With DFT-HSE06, we obtain for hexagonal Ba3Ir(CN)3 in P63/m, no. 176 a volume of 21.4 Å³ per atom.
Calculations on monoclinic Pb2SnO6 in C2/c, no. 15 with DFT-HSE06 yield a calculated least direct gap of 0.71 eV and a calculated band gap with spin-orbit coupling of 0.68 eV.
With DFT-r2SCAN, we obtain for rhombohedral Zr12Sn3RuO32 in R3m, no. 160 a volume of 11.2 Å³ per atom.
Calculations on a (2 1 1) slab of cubic MnSb3 in Im-3, no. 204 with DFT-r2SCAN yield a surface energy of 0.53 J/m².